Within MACE-MPA-0 (machine-learned potential), LaCoBN (space group P4/nmm) is found to have a lowest optical phonon frequency at Γ (imaginary shown as negative) of 98.01 cm⁻¹.
HfAu4 (space group I4/m) was studied in PBEsol (remark: without LO-TO splitting), where its highest phonon wavenumber at q = 0 (without LO–TO splitting) equals 142 cm⁻¹.
NiAs-type PtSn (space group P63/mmc) was studied in HSE06, where its electronic density of states near the Fermi level (within about 0.2 eV) equals 0.300 states/eV per atom and its mean Fermi velocity ⟨vF⟩ equals 12.66 10⁵ m/s.
Within r²SCAN, Fe7Al2 (space group P-3m1) (under biaxial strain of +3.6% in the (0001) plane) is found to have a lattice parameter along the a axis of 4.244 Å, a unit-cell parameter c of 7.385 Å, a ρ_calc of 6.414 g/cm3, a mean nearest-neighbor separation of 2.420 Å, a d_min(Fe–first shell) of 2.380 Å and a largest Fe–ligand distance in the first coordination shell of 2.981 Å.
Within PBEsol, CdHgTe2 (space group P-4m2) (remark: doubtful: two programs disagree under PBEsol) is found to have a lattice thermal conductivity κL along c at 300 K of 1.722 W/m-K.
Hf2TiAlC4 (space group Pmmm) was studied in PET-OMAD-S (machine-learned potential) (remark: without LO-TO splitting), where its highest phonon wavenumber at q = 0 (without LO–TO splitting) equals 734 cm⁻¹.
Within HISS, NbSiC (space group P4/nmm) is found to have an electronic density of states near the Fermi level (within about 0.2 eV) of 0.387 states/eV per atom.
Within evGW0@r2SCAN, Sr2ZnO3 (space group Pnma) is found to have a computed Eg^dir of 4.663 eV.
Sc3CoIn2 (space group P4/mmm) (-1.2% biaxial strain in the (110) plane) was studied in r²SCAN, where its total magnetic moment per atom equals 0.10 μB per atom.
Within optB86b-vdW, CdNbPt2 (space group P4/mmm) is found to have an electronic density of states near the Fermi level (within about 0.2 eV) of 0.417 states/eV per atom and a mean Fermi velocity ⟨vF⟩ of 6.127 10⁵ m/s.
Ag3HF2 (space group P-3m1) was studied in LDA, where its lowest optical phonon frequency at Γ (imaginary shown as negative) equals 40.61 cm⁻¹.
CsZn4BiAs2 (space group P4/mmm) (at 2 GPa) was studied in HISS+SOC (remark: without LO-TO splitting), where its highest phonon wavenumber at q = 0 (without LO–TO splitting) equals 226 cm⁻¹.
Within r²SCAN, Mn2Fe4AlSn5 (space group Immm) is found to have an E_form of 0.01 eV/atom.
YAgSe2 (space group Pmm2) was studied in HSE06 (remark: doubtful: it includes the strain energy of another functional's geometry), where its E_form equals -1.34 eV/atom.
Fr2CsScF6 (space group I4/m) was studied in PBEsol, where its electron effective mass equals 0.40 m_e.
antiperovskite Ti3AlC (+2.25% strain applied along the [110] axis) was studied in r²SCAN, where its ρ_calc equals 4.143 g/cm3, its mean nearest-neighbor separation equals 2.255 Å, its d_min(C–first shell) equals 2.077 Å, its largest C–ligand distance in the first coordination shell equals 2.099 Å and its average transverse strain equals -0.536 %.